Calculated properties

- an O vacancy with added F near the interface of SiO2 on the polar faces of 4H-SiC, 3.1 Å into the amorphous SiO2 from interface 1, the Si face, (0001), of 4H-SiC against SiO2: HSE06 (remark: one site in one model) net magnetic moment (spin only) in charge state +1 0.00 Bohr magnetons, F–Si bond length, the shortest bond of the F atom, in charge state +1 1.577 Å, partial charge of the fluorine atom from intrinsic atomic orbitals, charge state +1 -0.54 e
- an O vacancy near the interface of orthorhombic Hf0.5Zr0.5O2(100) on amorphous Al2O3, 2.3 Å into the amorphous Al2O3 from interface 1, at a site bonded to 3 Al: HSE06 (remark: one site in one model) net magnetic moment (spin only) in charge state +1 1 Bohr magnetons, R$_{min}$(Al-Al) across the vacancy (charge +1) 3.11 Å, peak single-atom spin from Hirshfeld population analysis, on Al, in the +1 charge state 0.39 Bohr magnetons
- near-interface In_Si in a-SiO$_2$/a-InGaZnO$_4$ (model 2), 3.0 Å into the amorphous SiO2 from interface 1, at a site bonded to 4 O: HSE06 (remark: one site in one model) net magnetic moment (spin only) in charge state -1 0.00 Bohr magnetons, In–O bond length, the shortest bond of the In atom, in charge state -1 1.989 Å, partial charge of the indium atom from intrinsic atomic orbitals, charge state -1 1.34 e
- V_N–H complex near the HfO$_2$/GaN(0001) interface, 1.5 Å into the GaN from interface 1, the Ga face, (0001), of GaN against HfO2: HSE06 (remark: one site in one model; the passivant doesn't stay bonded at the defect; its depth differs with its charge) net magnetic moment (spin only) in charge state +2 0.00 Bohr magnetons, H–O bond length, the shortest bond of the H atom, in charge state +2 1.002 Å, partial charge of the hydrogen atom from intrinsic atomic orbitals, charge state +2 0.38 e
- interstitial H near the GeO$_2$/Ge(110) interface, 1.8 Å into the amorphous GeO2 from interface 2, bonded to 1 O at charge +1, bonded to 1 O at charge -1: HSE06 (remark: one site in one model; the H stays a proton, with its electrons on the stack's own atoms) net magnetic moment (spin only) in charge state -1 0.00 Bohr magnetons, H–O bond length, the shortest bond of the H atom, in charge state -1 0.975 Å, partial charge of the hydrogen atom from intrinsic atomic orbitals, charge state -1 0.34 e
- SiO2 on Si0.75Ge0.25(001) strained to Si, Si dangling bond (backed by two Si and one Ge, a centre of the Pb family) with added CH3 near the interface, 0.9 Å into the Si0.75Ge0.25 from interface 1: HSE06 (remark: one site in one model; its depth differs with its charge) net magnetic moment (spin only) in charge state 0 0.00 Bohr magnetons
- one N atom on free-standing monolayer h-BN with a four-atom hole (one N and its three neighbours) whose 6 rim atoms each carry one H, where it lands: RPBE-D3(0) on r²SCAN+rVV10 geometries (remark: bonds of the sheet break open) total m$_{spin}$ 1 Bohr magnetons
- (V_S + F) near the interface of monolayer MoS$_2$ with an overlying amorphous Al$_2$O$_3$ film, 1.5 Å into the monolayer MoS2 from interface 1: HSE06+D3(BJ) (remark: one site in one model) net magnetic moment (spin only) in charge state -1 0.00 Bohr magnetons, F–Mo bond length, the shortest bond of the F atom, in charge state -1 2.126 Å, partial charge of the fluorine atom from intrinsic atomic orbitals, charge state -1 -0.53 e
- N on O's site near the interface of amorphous HfO2 on amorphous InGa3Zn2O8, 0.6 Å into the amorphous InGa3Zn2O8 from interface 1, at a site bonded to 1 Ga + 1 Hf + 1 Zn: HSE06 (remark: one site in one model) net magnetic moment (spin only) in charge state +2 1 Bohr magnetons, N–O bond length, the shortest bond of the N atom, in charge state +2 1.319 Å, partial charge of the nitrogen atom from intrinsic atomic orbitals, charge state +2 -0.45 e, peak single-atom spin from Hirshfeld population analysis, on N, in the +2 charge state 0.60 Bohr magnetons
- V_Ge near the interface of a pseudomorphic Ge film on Si(001), 8.0 Å into the Ge from interface 1, at a site bonded to 4 Ge: HSE06 (remark: one site in one model) net magnetic moment (spin only) in charge state 0 0.00 Bohr magnetons, R$_{min}$(Ge-Ge) across the vacancy (charge 0) 2.80 Å
- Si vacancy near the interface of nitrided SiO2 on Si(110), 8.4 Å into the Si from interface 1, at a site bonded to 4 Si: HSE06 (remark: one site in one model) net magnetic moment (spin only) in charge state +2 0.00 Bohr magnetons, R$_{min}$(Si-Si) across the vacancy (charge +2) 3.90 Å
- interfacial In dangling bond backed by two P and one O, with F added, in Al$_2$O$_3$ on In-terminated InP(001), 0.3 Å into the InP from interface 2, the lower cation-terminated (001) face of InP against Al2O3: HSE06 (remark: one site in one model; the passivant also bonds to other atoms) net magnetic moment (spin only) in charge state 0 0.00 Bohr magnetons, F–In bond length, the shortest bond of the F atom, in charge state 0 2.163 Å, partial charge of the fluorine atom from intrinsic atomic orbitals, charge state 0 -0.56 e
- Si vacancy with added 4 H near the interface of HfO2/SiO2 on Si(001), 3.0 Å into the Si from interface 1, the upper (001) face of Si against SiO2: HSE06 (remark: one site in one model) net magnetic moment (spin only) in charge state 0 0.00 Bohr magnetons
- near-interfacial nitrogen vacancy in the Si$_3$N$_4$/GaN(1$\bar{1}$00) system, 2.5 Å into the amorphous Si3N4 from interface 2, at a site bonded to 3 Si: HSE06 (remark: one site in one model) net magnetic moment (spin only) in charge state +1 0.00 Bohr magnetons, R$_{min}$(Si-Si) across the vacancy (charge +1) 2.45 Å
- an O vacancy with added F near the interface of Al2O3 on GaN(0001), 1.1 Å into the amorphous Al2O3 from interface 1, the Ga face, (0001), of GaN against Al2O3: HSE06 (remark: one site in one model) net magnetic moment (spin only) in charge state +1 0.00 Bohr magnetons, F–Al bond length, the shortest bond of the F atom, in charge state +1 1.899 Å, partial charge of the fluorine atom from intrinsic atomic orbitals, charge state +1 -0.48 e
- one Br atom on suspended monolayer hexagonal BN with a tetravacancy of one N and its three bonded neighbours, where it lands: HSE06-D3(BJ) on r²SCAN+rVV10 geometries (remark: bonds of the sheet break open) total m$_{spin}$ 1 Bohr magnetons, magnitude of the largest atomic moment opposing the main one, in its PAW sphere 0.59 Bohr magnetons, largest on-site moment in the PAW sphere, magnitude 0.60 Bohr magnetons, computed E$_{gap}$(Γ) for a sheet supercell of 68 atoms 2.02 eV
- O vacancy with added H near the Al$_2$O$_3$/In-terminated InAs(001) interface, 0.4 Å into the amorphous Al2O3 from interface 1, the upper cation-terminated (001) face of InAs against Al2O3: HSE06 (remark: one site in one model) net magnetic moment (spin only) in charge state 0 1 Bohr magnetons, H–Al bond length, the shortest bond of the H atom, in charge state 0 1.680 Å, partial charge of the hydrogen atom from intrinsic atomic orbitals, charge state 0 -0.24 e, peak single-atom spin from Hirshfeld population analysis, on In, in the 0 charge state 0.36 Bohr magnetons
- an extra In atom in amorphous SiOₓ with x = 1.75, charge +1, mean over cells' lowest sites: r²SCAN (remark: the glass is a bond-switching model) N↑ − N↓ 0.0 Bohr magnetons
- an O vacancy with added N near the interface of amorphous ZrO2 on amorphous Al2O3, 0.1 Å into the amorphous Al2O3 from interface 1: HSE06 (remark: one site in one model) net magnetic moment (spin only) in charge state +1 0.00 Bohr magnetons, N–O bond length, the shortest bond of the N atom, in charge state +1 1.502 Å, partial charge of the nitrogen atom from intrinsic atomic orbitals, charge state +1 -0.61 e
- O vacancy near the interface of monoclinic-phase ZrO$_2$(001) on an amorphous SiO$_2$ layer, 0.8 Å into the monoclinic ZrO2 from interface 2, at a site bonded to 2 Zr: HSE06 (remark: one site in one model) net magnetic moment (spin only) in charge state -2 0.00 Bohr magnetons, R$_{min}$(Zr-Zr) across the vacancy (charge -2) 3.06 Å, peak single-atom spin from Hirshfeld population analysis, on Zr, in the -2 charge state 0.21 Bohr magnetons
- V_O near the orthorhombic HfO$_2$(100)/amorphous SiO$_2$ interface, 0.4 Å into the orthorhombic HfO2 from interface 2, at a site bonded to 2 Hf: HSE06 (remark: one site in one model) net magnetic moment (spin only) in charge state +2 0.00 Bohr magnetons, R$_{min}$(Hf-Hf) across the vacancy (charge +2) 3.82 Å
- an O vacancy with 2 N in place of 2 O beside it near the interface of amorphous HfO2 on monolayer WSe2, 2.0 Å into the amorphous HfO2 from interface 1: HSE06+D3(BJ) (remark: one site in one model; the defect moves or rebonds away from this site) net magnetic moment (spin only) in charge state 0 0.00 Bohr magnetons
- free-standing monolayer 1H-MoSe2 with a vacancy of one Mo and three of its Se neighbours (cut from the upper face), in a periodic sheet of 77 atoms: r²SCAN+rVV10 (remark: the defect has reconstructed, with an atom moved to another site) total m$_{spin}$ 0.00 Bohr magnetons, radius of the widest straight channel through the sheet (to the nuclei) 1.81 Å, largest displacement of an atom as the defect relaxes 2.61 Å
- interstitial O near the interface of amorphous HfO2 on amorphous InGaZnO4, 0.8 Å into the amorphous InGaZnO4 from interface 2, bonded to 1 Hf + 1 In + 1 O at charge +1, bonded to 1 Ga + 2 Hf at charge -2: HSE06 (remark: one site in one model) net magnetic moment (spin only) in charge state 0 0.00 Bohr magnetons, shortest bond distance from the O atom, to a neighboring O, charge state 0 1.439 Å, partial charge of the oxygen atom from intrinsic atomic orbitals, charge state 0 -0.46 e